DFT results

TaSnSe4 (space group C2/m), sheet, 3 layers | LDA (remark: doubtful) | vacuum work function 5.57 eV
TlBr2I (space group C2/m), Se substituting for Br, 1 in 16 | rVV10 | mean separation between the doped site and its nearest neighbour (NN) 2.584 angstrom | change in cell volume per atom 0.819 %
Sc$_{2}$Se$_{3}$ (space group P2$_{1}$/m), (010) face, film 7.6 angstroms in thickness | r²SCAN | E$_{vac}$ − E$_{VBM}$ 6.13 eV
Y$_{4}$N$_{2}$Te$_{3}$ (space group C2/m) | r²SCAN | atomic volume 26.3 Å³ per atom
Ga$_{2}$SiTe (space group I$\bar{4}$2d) | GLLB-SC | hole conductivity effective mass (directional harmonic mean) 0.178 m0
Nb$_{2}$MnSi$_{2}$ (space group P4/mbm), silicon-site aluminum (AlSi), site fraction 1/12 | HSE12s (remark: not the ground state) | near-Fermi-level density of states (DOS, window half-width ≈ 0.4 eV) 0.306 states/eV per atom | spin polarisation of the electronic states near the Fermi level 55.60 % | net spin magnetisation per cell 18.46 μB | max. atomic spin moment m$_{s}$ 4.171 μB
SrTaNO$_{2}$ (space group I4cm), neutral missing oxygen atom (VO), 40-atom host supercell | AK13 | calculated largest gap near E$_{F}$ 1.078 eV | calculated energy gap between occupied and unoccupied states 0.733 eV; vs observed: undoped SrTaNO2 (I4/mcm): band gap = 2.1 eV
Hf3Ni4Si4 (space group Immm), neutral Ni vacancy, 33-atom cell, from the pure elements | LDA (remark: doubtful: it includes the strain energy of another functional's geometry) | formation energy E$_{f}$ 2.32 eV
Pb$_{3}$CdSnTe$_{5}$ (space group Cm), (010) face, film 6.7 angstroms in thickness | HSE06 | electron affinity χ 4.10 eV
YCu3Al2 (space group Cmcm), Zr substituting for Y, 1 in 4 | HSE06 | ΔE$_{sub}$ 0.89 eV
UBC (space group Cmcm) | PBEsol | near-Fermi-level density of states (DOS, window half-width ≈ 0.2 eV) 1.126 states/eV per atom
In$_{2}$Ga$_{4}$P$_{5}$As (space group R3), phosphorus-site germanium (GeP) (next to 4 Ga), site fraction 1/10 | HSE06 | calculated largest gap near E$_{F}$ 1.374 eV | calculated energy gap between occupied and unoccupied states 0.000 eV
Hf$_{3}$AlN (space group Cmcm), hafnium-site bismuth (BiHf) (15-fold site), site fraction 1/18 | r²SCAN | lattice constant a 3.336 angstrom | b lattice parameter 11.48 angstrom | c lattice constant 8.834 angstrom | ⟨d⟩ from the doped site to its 2 NNs 2.797 angstrom | change in cell volume per atom 1.794 %
As$_{10}$Te$_{3}$ (space group R$\bar{3}$m), neutral arsenic-on-tellurium antisite (AsTe) (3-fold site), 52-atom host supercell | rVV10 | near-Fermi-level density of states (DOS, window half-width ≈ 0.4 eV) 0.203 states/eV per atom
MgZrSb (space group P4/nmm), (100) face, film 10.8 angstroms in thickness | HSE12+SOC (remark: doubtful: it includes the strain energy of another functional's geometry) | surface energy per unit area 1.24 J m-2
Ti$_{2}$As (space group I4/mmm), (001) face, film 14.1 angstroms in thickness | r²SCAN | vacuum work function 3.12 eV